1. amorphous InGaZnO4 quenched at 270 K/ps, In atom (neighbours O at 2.07, 2.07, 2.13, 2.36 and 2.38 Å; nearest metal Ga at 2.96 Å), defect-free, quenched sample 7: r2SCAN ΔSCF (remark: not checked against measurements; a learned potential made the glass) In 3d chemical shift in binding energy, referenced to the average of all In sites in the defect-free film 0.31 eV
2. gas-phase dissociative ionization e⁻ + SiMe3(nPr) → SiMe3⁺ + nPr + 2 e⁻: PBE0-D3(BJ)//ωB97X-D3(BJ) (remark: not checked against measurements) thermochemical threshold at 0 K 9.85 eV
3. monoclinic gallium oxide, N_i defect, charge +2, spin 1/2, about C1 symmetry, nucleus: Ga with 6 O at 1.89 to 2.21 Å, 2.78 Å from the atom with the most spin: PBEsol on HSE06 geometries ⁶⁹Ga quadrupolar coupling constant CQ 19.0 MHz, Voronoi atomic spin population ρ 0.007 electrons
4. adsorbate-free (111) surface of CoSi2 with Si/Co/Si as its top three atomic layers, reacted ZnEt2 (split into C2H5Zn (on Co and Si) and C2H5 (on Si)), coverage 0.91 per nm²: r2SCAN on r2SCAN+rVV10 geometries (remark: other products may be lower) work function with the adsorbate present 4.96 eV
5. rutile SnO2 in P42/mnm, 300 K, relaxation-time approximation: HSE06 (partly with r2SCAN force constants) + Boltzmann transport (3- and 4-phonon and isotope scattering) phonon mean free path ℓ at which the normalised accumulated κ is 10% 13 nm, phonon mean free path ℓ at which the normalised accumulated κ is 50% 83 nm, phonon mean free path ℓ at which the normalised accumulated κ is 90% 1400 nm
6. reaction of Ni(tmeda)Cl2* with Al(CH3)3* to form Ni(tmeda)Cl* and Al(CH3)3Cl* on Al/Ni-terminated NiAl(110), tmeda: tetramethylethylenediamine: RPBE//rev-vdW-DF2 (remark: close to its periodic image, so may depend on the cell's size; the path may rise further; only an estimate, as no saddle converged; further bonds break past the saddle) Ea relative to separately adsorbed reactants 0.80 eV
7. free pair of neutral lithium and chlorine atoms, lowest electronic state found, relative to the separate atoms: scalar-relativistic MP2 (remark: not checked against measurements) interaction energy at a separation of 0.9 Å 29.31 eV, interaction energy at a separation of 1 Å 19.65 eV, interaction energy at a separation of 1.1 Å 12.02 eV, interaction energy at a separation of 1.2 Å 6.378 eV, interaction energy at a separation of 1.3 Å 2.381 eV, interaction energy at a separation of 1.4 Å -0.367 eV
8. monoclinic (P21/c) ZrO2 with Y on 6.25% of the cation sites and Ta on 6.25% of the cation sites, stress-free, one quasi-random Zr28Y2Ta2O64 cell: PBEsol (remark: not checked against measurements) orientationally averaged ε∞ 5.29
9. Al5W in P6322, Al on W's site: RPBE + dilute-defect thermodynamics (remark: not checked against measurements) E_f,eff (low T, stoichiometric composition) 1.38 eV
10. c-Ge (Fd-3m) at a substitutional Ga doping level of 8.1×10²⁰ cm⁻³ (atomic fraction 1.85%), periodic array of neutral dopants, at the undoped r2SCAN lattice, no spin-orbit coupling, conduction band edge taken at L: HSE06 on r2SCAN geometries (remark: not checked against measurements) Fermi energy measured down from the top of the valence band in the dopant-free host with as many holes and a uniform neutralizing background 0.367 eV
11. amorphous indium gallium oxide with an atomic In:Ga ratio of 3:1, O atom (bonded to 2 In and 1 Ga; to 3 In and 1 Ga without the defect; 2.69 Å from the defect) at interstitial H (charge -1; as H on metal; nearest metals In at 1.8 Å, In at 1.9 Å, Ga at 3.1 Å, In at 3.2 Å and In at 3.4 Å): LAK on r2SCAN geometries (remark: such values missed their lab check; a learned potential made the glass; usually not the lowest form at this charge; includes a lasting rearrangement of the glass) ¹⁷O quadrupolar coupling constant C_Q -3.91 MHz
12. amorphous indium gallium oxide with an atomic In:Ga ratio of 1:2, Ga atom (bonded to 4 O; to 5 O without the defect; 2.75 Å from the defect) at interstitial H (charge -1; as H on metal; nearest metals In at 1.9 Å, In at 1.9 Å, Ga at 2.7 Å, Ga at 2.8 Å and Ga at 3.3 Å): LAK on r2SCAN geometries (remark: such values missed their lab check; a learned potential made the glass; usually not the lowest form at this charge) C_Q (e²qQ/h) of ⁷¹Ga -21.2 MHz